Simulation summary

compound & symmetry & case & theory & remark & result & experimental value \\
\hline
monoclinic intermetallic CrPt$_2$Al$_4$ & C2/m & Ga incorporated on the Al sublattice (Ga$_{\mathrm{Al}}$) (11-fold site), 1 out of 24 & DFT-PBEsol & - & unit-cell edge length a 7.341 Å; unit-cell parameter b 4.240 Å; cell length c 7.232 Å; avg. dopant–NN distance (11 neighbors) 2.784 Å; per-atom volume change ΔV/V$_0$ 0.046 % & - \\
BiGaO3 & P21/c & Mg substituting for Ga, 1 in 8 & DFT-HSE06 & - & unit-cell edge length a 7.402 Å; unit-cell parameter b 5.238 Å; cell length c 8.020 Å; avg. dopant–NN distance (5 neighbors) 2.104 Å; per-atom volume change ΔV/V$_0$ -4.654 % & - \\
monoclinic InGa$_3$Al$_2$P$_6$ (indium gallium aluminum phosphide) & C2 & - & DFT-HSE06 & - & unit-cell edge length a 12.39 Å; unit-cell parameter b 5.538 Å; cell length c 7.837 Å; crystallographic density D$_x$ 3.672 g cm⁻³; mean nearest-neighbour distance 2.380 Å; ∠(a, c) of the conventional cell 108.5 ° & - \\
GeSi5 & P-6m2 & - & DFT-r2SCAN & - & unit-cell edge length a 3.856 Å; cell length c 19.13 Å & - \\
orthorhombic SiS2 & Ibam & V substituting for Si, 1 in 12 & r²SCAN+D3(BJ) & - & unit-cell edge length a 5.436 Å; unit-cell parameter b 9.708 Å; cell length c 5.523 Å; avg. dopant–NN distance (4 neighbors) 2.209 Å; per-atom volume change ΔV/V$_0$ 0.082 % & - \\
monoclinic intermetallic Sr$_2$Rh$_2$Ga$_3$ & C2/m & Cu incorporated on the Rh sublattice (Cu$_{\mathrm{Rh}}$), 1 out of 8 & DFT-r2SCAN & doubtful: the cells may differ in a second way, such as a distortion that only some of them made, so their differences needn't come from the stated change & unit-cell edge length a 11.18 Å; unit-cell parameter b 3.975 Å; cell length c 7.689 Å & - \\
hexagonal SrCuP (strontium copper phosphide) & P-6m2 & Rb incorporated on the Sr sublattice (Rb$_{\mathrm{Sr}}$), 1 out of 8 & DFT-r2SCAN & - & unit-cell edge length a 4.057 Å; cell length c 4.440 Å; avg. dopant–NN distance (12 neighbors) 3.274 Å; per-atom volume change ΔV/V$_0$ 1.595 % & - \\
α-tellurium(IV) oxide & - & Li incorporated on the Te sublattice (Li$_{\mathrm{Te}}$), 25% Li doping & DFT-r2SCAN & - & unit-cell edge length a 5.113 Å; cell length c 6.095 Å; avg. dopant–NN distance (4 neighbors) 2.027 Å; per-atom volume change ΔV/V$_0$ -13.41 % & - \\
orthorhombic Al$_5$N$_3$O$_3$ & Pmm2 & S incorporated on the O sublattice (S$_{\mathrm{O}}$) (2-fold site), 1 out of 12 & DFT-r2SCAN & - & unit-cell edge length a 3.063 Å; unit-cell parameter b 9.415 Å; cell length c 4.378 Å; avg. dopant–NN distance (2 neighbors) 2.152 Å; per-atom volume change ΔV/V$_0$ 1.752 % & - \\
hexagonal tripotassium nitride (K$_3$N) & P6$_3$/mcm & P incorporated on the N sublattice (P$_{\mathrm{N}}$), 16.7% P doping & DFT-r2SCAN & - & unit-cell edge length a 7.576 Å; cell length c 7.655 Å; avg. dopant–NN distance (6 neighbors) 3.133 Å; per-atom volume change ΔV/V$_0$ 1.490 % & - \\
Fe5Pd7 & C2/m & - & DFT-r2SCAN & - & unit-cell edge length a 13.54 Å; unit-cell parameter b 2.776 Å; cell length c 9.218 Å; crystallographic density D$_x$ 10.14 g cm⁻³; mean nearest-neighbour distance 2.588 Å; ∠(a, c) of the conventional cell 104.5 ° & - \\
trigonal SrBi$_2$O$_6$ (strontium bismuth oxide) & P-31m & Au incorporated on the Bi sublattice (Au$_{\mathrm{Bi}}$), 1 out of 6 & DFT-HSE06 & - & unit-cell edge length a 5.491 Å; cell length c 5.388 Å; avg. dopant–NN distance (6 neighbors) 1.980 Å; per-atom volume change ΔV/V$_0$ -1.869 % & - \\
trigonal Sr$_3$VSi$_2$O$_8$ & P-3m1 & As incorporated on the Si sublattice (As$_{\mathrm{Si}}$), 1 out of 6 & DFT-r2SCAN & - & unit-cell edge length a 5.561 Å; cell length c 6.957 Å; avg. dopant–NN distance (4 neighbors) 1.899 Å; per-atom volume change ΔV/V$_0$ 3.229 % & - \\
trigonal intermetallic Co$_3$CuAl$_2$ & P3m1 & - & DFT-PBEsol & - & unit-cell edge length a 2.606 Å; cell length c 11.88 Å; crystallographic density D$_x$ 6.998 g cm⁻³; mean nearest-neighbour distance 2.451 Å; minimum atomic pair distance r$_{min}$ 2.407 Å & - \\
monoclinic In$_3$Ga$_4$AlAs$_8$ (indium gallium aluminum arsenide) & Pm & - & DFT-HSE06 & - & unit-cell edge length a 6.792 Å; unit-cell parameter b 4.117 Å; cell length c 14.27 Å; crystallographic density D$_x$ 5.200 g cm⁻³; mean nearest-neighbour distance 2.491 Å; ∠(a, c) of the conventional cell 90.02 ° & - \\
monoclinic In$_3$Al$_2$AsSb$_4$ & C2 & - & DFT-r2SCAN & - & unit-cell edge length a 14.02 Å; unit-cell parameter b 6.304 Å; cell length c 9.947 Å & - \\
chalcopyrite CuBSe2 & I-42d & Li substituting for B, 1 in 10 & DFT-r2SCAN & - & unit-cell edge length a 5.294 Å; cell length c 9.872 Å; avg. dopant–NN distance (4 neighbors) 2.353 Å; per-atom volume change ΔV/V$_0$ 2.326 % & - \\
Ti5Ru6Al & Immm & - & DFT-r2SCAN & - & unit-cell edge length a 4.313 Å; unit-cell parameter b 6.112 Å; cell length c 12.95 Å & - \\
monoclinic AlInGa2PSb3 & Pm & substitutional Ge impurity at the Ga site (Ge_Ga) (next to 2 P and 2 Sb), 1 in 8 & DFT-r2SCAN & - & unit-cell edge length a 7.460 Å; unit-cell parameter b 4.325 Å; cell length c 7.467 Å; avg. dopant–NN distance (4 neighbors) 2.678 Å; per-atom volume change ΔV/V$_0$ 0.597 % & - \\
Mg2SiO4 & P-3m1 & Rh substituting for Mg (site 1 of 2), 1 in 12 & DFT-r2SCAN & - & unit-cell edge length a 5.954 Å; cell length c 4.772 Å; avg. dopant–NN distance (6 neighbors) 2.252 Å; per-atom volume change ΔV/V$_0$ 0.934 % & - \\
α-PbO2-type GeO2 & Pbcn & Na substituting for Ge, 1 in 16 & DFT-r2SCAN & - & unit-cell edge length a 4.321 Å; unit-cell parameter b 5.423 Å; cell length c 4.806 Å; avg. dopant–NN distance (6 neighbors) 2.102 Å; per-atom volume change ΔV/V$_0$ 2.823 % & - \\
Sr8Zn6SF27 & P-6 & - & DFT-HSE06 & - & unit-cell edge length a 6.887 Å; cell length c 14.49 Å & - \\
CsCl-type rhodium aluminide & - & Ge incorporated on the Rh sublattice (Ge$_{\mathrm{Rh}}$), 1 out of 32 & DFT-r2SCAN & - & unit-cell edge length a 2.984 Å; avg. dopant–NN distance (8 neighbors) 2.631 Å; per-atom volume change ΔV/V$_0$ 0.700 % & - \\
cubic Cs$_2$VF$_6$ (cesium vanadium fluoride) & Fm-3m & - & DFT-r2SCAN & - & unit-cell edge length a 8.979 Å & a = 9.03 Å (K2PtCl6 type) \\
In3AlAs4 & Cm & Ti substituting for Al (site 2 of 2), 1 in 6 & DFT-HSE06 & - & unit-cell edge length a 7.361 Å; unit-cell parameter b 4.256 Å; cell length c 27.80 Å; avg. dopant–NN distance (4 neighbors) 2.586 Å; per-atom volume change ΔV/V$_0$ 0.404 % & - \\
rhombohedral Ti$_3$NbC$_2$N$_2$ & R3m & - & DFT-r2SCAN & - & unit-cell edge length a 3.059 Å; cell length c 29.97 Å & - \\
rhombohedral Cd$_5$S$_3$Te$_2$ & R3m & Cl incorporated on the S sublattice (Cl$_{\mathrm{S}}$) (site 2 of 3), 1 out of 12 & DFT-r2SCAN & - & unit-cell edge length a 4.377 Å; cell length c 53.38 Å; avg. dopant–NN distance (4 neighbors) 2.839 Å; per-atom volume change ΔV/V$_0$ 1.569 % & - \\
scheelite-type hafnium germanate & - & Mg incorporated on the Hf sublattice (Mg$_{\mathrm{Hf}}$), 1 out of 4 & DFT-r2SCAN & - & unit-cell edge length a 4.856 Å; cell length c 10.56 Å; avg. dopant–NN distance (8 neighbors) 2.239 Å; per-atom volume change ΔV/V$_0$ 0.456 % & - \\
rhombohedral HgGe$_2$S$_2$ & R-3m & Se incorporated on the S sublattice (Se$_{\mathrm{S}}$), 1 out of 14 & DFT-r2SCAN & - & unit-cell edge length a 3.610 Å; avg. dopant–NN distance (3 neighbors) 2.540 Å; per-atom volume change ΔV/V$_0$ 0.746 % & - \\
monoclinic CsK$_3$Au$_2$Sb$_2$ (cesium potassium gold antimonide) & Pm & - & DFT-r2SCAN & - & unit-cell edge length a 6.374 Å; unit-cell parameter b 6.785 Å; cell length c 7.082 Å & - \\
cubic vanadium metal (V) & Im-3m & substitutional Ge dopant (Ge$_{\mathrm{V}}$), 1 out of 32 & DFT-r2SCAN & - & unit-cell edge length a 2.987 Å; avg. dopant–NN distance (8 neighbors) 2.646 Å; per-atom volume change ΔV/V$_0$ 0.081 % & - \\
tetragonal Tl$_5$Te$_2$Br & I4/mcm & Cl incorporated on the Br sublattice (Cl$_{\mathrm{Br}}$), 1 out of 4 & DFT-r2SCAN & - & unit-cell edge length a 9.122 Å; cell length c 13.09 Å; avg. dopant–NN distance (10 neighbors) 3.598 Å; per-atom volume change ΔV/V$_0$ -0.632 % & - \\